Calculated properties

## non-crystalline SiO₂ with free OH at an areal density of 1.4 nm⁻², etch step (*O)3SiF + HF(g) + HF(g) → (*O)2SiF2 + *OH + HF(g) (HF breaking the Si-O back bond, with a second HF as the proton's relay), at the Si that starts bonded to F at 1.58, O at 1.62, O at 1.64 and O at 1.66 Å, whose 1.66 Å bond breaks, 1.45 nm² cell
r²SCAN+rVV10 results
remark: a lower adsorbed state, with the proton already passed, may exist; one patch of a glass that a learned potential made; one site of one small amorphous model; the surface is metastable, as it has a lower form
zero-point vibrational energy (ZPVE) correction to the barrier height from the adsorbed state: -0.07 eV
ΔZPE for co-adsorption of both molecules prior to reaction: 0.15 eV

## dimerized Si₀.₅Ge₀.₅(100)-2×1 with one H adsorbed at each end of every dimer, reaction Si-H* + HfCl4 → Si-HfCl3* + HCl (ligand exchange on a hydrogen-ended surface), 1.22 nm² cell
r²SCAN+rVV10 results
remark: one random arrangement of the alloy
ZPE(TS) − ZPE(adsorbed state): -0.06 eV
zero-point vibrational contribution to the energy of the activated complex, relative to the separated reactants: -0.06 eV
zero-point vibrational contribution to ΔE_ads in the pre-reaction state: 0.01 eV
ΔZPE of reaction (separated reactants → separated products): -0.04 eV

## H/Si(110) surface, H-covered everywhere but the reaction site, reaction GeH3* + H* → GeH2* + H2(g) (elimination from an adsorbed fragment; the group's H leaves with the other site's H) at two bonded surface atoms (Si-GeH3 and Si-H), 1.25 nm² cell
r²SCAN+rVV10 results
zero-point energy correction to the activation energy: -0.09 eV

## otherwise H-covered Si(001) with a (2×1) reconstruction, reaction Si2H6(g) → SiH3* + SiH3* (dissociative adsorption; SiH3 goes to the Si atom and SiH3 to the C atom) at the two atoms of one dimer (bare Si and bare C), 2.36 nm² cell
r²SCAN+rVV10 results
ZPE(TS) − ZPE(adsorbed state): -0.05 eV
zero-point vibrational contribution to the energy of the activated complex, relative to the separated reactants: -0.02 eV
zero-point vibrational contribution to ΔE_ads in the pre-reaction state: 0.03 eV
ΔZPE of reaction (separated reactants → product): 0.06 eV

## hydroxylated hexagonal La₂O₃(0001) surface with 10.0 OH/nm², reaction O-Hf(C5H5)(NMe2)2* + H2O → O-Hf(C5H5)(NMe2)(OH)* + HNMe2 (co-reactant's ligand exchange; following O-H* + HfCp(NMe2)3 → O-Hf(C5H5)(NMe2)2* + HNMe2; the grafted Hf is bonded to one O and one OH of the surface), 1.20 nm² cell
r²SCAN+rVV10 results
ZPE(TS) − ZPE(adsorbed state): 0.06 eV
zero-point vibrational contribution to the energy of the activated complex, relative to the separated reactants: 0.15 eV
zero-point vibrational contribution to ΔE_ads in the pre-reaction state: 0.09 eV

## otherwise bare GaN(101̄0), reaction CH3* + H* → CH2* + H2(g) (elimination from an adsorbed fragment; the group's H leaves with the other site's H) at two bonded surface atoms (Ga-CH3 and N-H), 1.32 nm² cell
r²SCAN+rVV10 results
zero-point energy correction to the activation energy: -0.28 eV

## Ge(001) 2×1 surface without co-adsorbates, reaction SiH2* → SiH* + H* (decomposition of an adsorbed fragment; the group's H moves to a surface Ge atom that is two bonds from its site) bridging the two atoms of one dimer (Ge and Ge), 2.56 nm² cell
r²SCAN+rVV10 results
zero-point energy correction to the activation energy: -0.11 eV
zero-point vibrational contribution to the energy of reaction: -0.02 eV

## am-HfO₂ with 6.7 F per nm² of surface, ligand transfer F* + AlCl(CH3)2 → Cl* + AlF(CH3)2, which hands Cl to a top Hf atom (originally bonded to 5 F and 1 O), 1.19 nm² cell
r²SCAN+rVV10 results
remark: one patch of a glass that a learned potential made; the surface is metastable, as it has a lower form
ΔE_ZPE for the barrier measured from the adsorbed state: -0.01 eV
zero-point contribution to the energy of the transition state above the separated reactants: 0.06 eV
change in zero-point energy on adsorption, before reaction: 0.07 eV
ΔZPE of reaction (separated reactants → separated products): 0.00 eV